Computed values

Task: estimate the LAK on r2SCAN geometries result for an O atom (bonded to 1 In and 2 Ga; 3.50 Å from the defect) at interstitial H (charge -1; as a hydroxyl; nearest metals In at 2.5 Å, In at 2.6 Å, In at 2.6 Å, Ga at 2.9 Å and In at 3.0 Å) in amorphous oxide with a metal composition of In:Ga:Zn = 1:2:1 (remark: such values missed their lab check; a learned potential made the glass; it may ionize in a larger cell; metals trap two of the electrons, and in HSE06 such forms are almost never as stable as charge +1; includes a lasting rearrangement of the glass).
Answer: quadrupole coupling C_Q of ¹⁷O 5.38 MHz

Q: What does LAK on r2SCAN geometries give for an O atom (bonded to 1 In, 1 Ga and 1 Zn; 3.12 Å from the defect) at an O vacancy (charge +2; the missing O was bonded to 3 Ga; nearest metals Ga at 1.7 Å, Ga at 2.1 Å, Ga at 2.7 Å, Ga at 2.7 Å and In at 3.3 Å) in a-InGaZnO$_4$ model prepared by cooling at 3 K/ps (remark: such values missed their lab check; a learned potential made the glass; includes a lasting rearrangement of the glass)?
A: The quadrupole coupling C_Q of ¹⁷O is 5.09 MHz.

Task: estimate the r²SCAN result for an O atom (bonded to 2 In and 1 Zn; 2.39 Å from the defect) at interstitial H (charge +1; as a hydroxyl; nearest metals Zn at 2.5 Å, Zn at 2.6 Å, In at 2.7 Å, In at 3.0 Å and Zn at 3.3 Å) in amorphous oxide with a metal composition of In:Ga:Zn = 5:1:6 (remark: such values missed their lab check; a learned potential made the glass).
Answer: quadrupole coupling C_Q of ¹⁷O 4.39 MHz and field-gradient asymmetry η 0.52

Q: What does LAK on r2SCAN geometries give for an O atom (bonded to 2 In and 1 Ga; 2.47 Å from the defect) at an O vacancy (charge 0; the missing O was bonded to 1 In and 2 Ga; nearest metals Ga at 1.6 Å, Ga at 1.6 Å, In at 2.1 Å, Zn at 3.2 Å and In at 3.2 Å) in amorphous In-Ga-Zn oxide (In:Ga:Zn = 2:1:1) (remark: such values missed their lab check; a learned potential made the glass)?
A: The quadrupole coupling C_Q of ¹⁷O is 4.88 MHz.

Task: estimate the r²SCAN result for an O atom (bonded to 4 In; 2.99 Å from the defect) (the higher in coupling of 2 such) at interstitial H (charge -1; as H on metal; nearest metals In at 2.0 Å, In at 2.0 Å, In at 2.8 Å, In at 2.9 Å and In at 3.0 Å) in amorphous oxide with a metal composition of In:Ga:Zn = 3:1:1 (remark: such values missed their lab check; a learned potential made the glass; usually not the lowest form at this charge; includes a lasting rearrangement of the glass).
Answer: quadrupole coupling C_Q of ¹⁷O 2.65 MHz and field-gradient asymmetry η 0.42

Q: What does LAK on r2SCAN geometries give for an O atom (bonded to 2 Ga and 1 Zn; 2.93 Å from the defect) at an O vacancy holding one H (charge -1; as H on metal; the missing O was bonded to 2 Ga and 1 Zn; nearest metals Ga at 1.9 Å, Zn at 1.9 Å, Ga at 2.4 Å, Zn at 3.2 Å and Ga at 3.3 Å) in Ga-Zn-O in the amorphous phase (Ga:Zn at. ratio 1:1) (remark: such values missed their lab check; a learned potential made the glass; metals trap two of the electrons, and in HSE06 such forms are almost never as stable as charge +1)?
A: The quadrupole coupling C_Q of ¹⁷O is 3.59 MHz.

Task: estimate the LAK on r2SCAN geometries result for an O atom (bonded to 3 Ga; 3.30 Å from the defect) at an O vacancy (charge 0; the missing O was bonded to 2 Ga; nearest metals Ga at 1.3 Å, Ga at 1.6 Å, Ga at 3.0 Å, Ga at 3.5 Å and Ga at 3.7 Å) in amorphous Ga2O3 (remark: such values missed their lab check; a learned potential made the glass; includes a lasting rearrangement of the glass).
Answer: quadrupole coupling C_Q of ¹⁷O 3.51 MHz

Task: estimate the r²SCAN result for an O atom (bonded to 2 In and 1 Ga; 2.67 Å from the defect) at interstitial H (charge -1; as H on metal; nearest metals Ga at 1.6 Å, Zn at 2.0 Å, In at 2.7 Å, Zn at 3.0 Å and Zn at 3.3 Å) in amorphous oxide with a metal composition of In:Ga:Zn = 4:2:3 (remark: such values missed their lab check; a learned potential made the glass; usually not the lowest form at this charge).
Answer: quadrupole coupling C_Q of ¹⁷O 5.22 MHz and field-gradient asymmetry η 0.27

Task: estimate the r²SCAN result for an O atom (bonded to 1 In and 3 Zn at 2.01 to 2.20 Å) in amorphous oxide with a metal composition of In:Ga:Zn = 5:1:3 (pristine, quenched model 3) (remark: such values missed their lab check; a learned potential made the glass).
Answer: quadrupole coupling C_Q of ¹⁷O 2.14 MHz and field-gradient asymmetry η 0.84

Task: estimate the r²SCAN result for an O atom (bonded to 1 Ga and 3 Zn at 1.90 to 2.02 Å) in amorphous oxide with a metal composition of In:Ga:Zn = 1:3:6 (pristine, quenched model 4) (remark: such values missed their lab check; a learned potential made the glass).
Answer: quadrupole coupling C_Q of ¹⁷O -2.49 MHz and field-gradient asymmetry η 0.50

Task: estimate the r²SCAN result for an O atom (bonded to 4 Zn; 3.51 Å from the defect) at interstitial H (charge +1; as a hydroxyl; nearest metals Zn at 2.5 Å, Zn at 2.5 Å, Zn at 2.5 Å, Zn at 2.6 Å and Zn at 2.7 Å) in amorphous In-Zn oxide (In:Zn = 1:5) (remark: such values missed their lab check; a learned potential made the glass).
Answer: quadrupole coupling C_Q of ¹⁷O -2.42 MHz and field-gradient asymmetry η 0.61

Task: estimate the HSE06 on r2SCAN geometries result for an O atom (of a hydroxyl; neighbours Ga at 1.95 Å (which has 4 O), Ga at 1.99 Å (5 O); H at 0.977 Å; 0.98 Å from the defect) at interstitial H (charge +1; as a hydroxyl; nearest metals Ga at 2.5 Å, Ga at 2.5 Å, Zn at 2.6 Å, Zn at 2.9 Å and Ga at 3.1 Å) in amorphous Ga-Zn oxide (Ga:Zn = 5:1) (remark: such values missed their lab check; a learned potential made the glass).
Answer: quadrupole coupling C_Q of ¹⁷O -6.31 MHz and field-gradient asymmetry η 0.84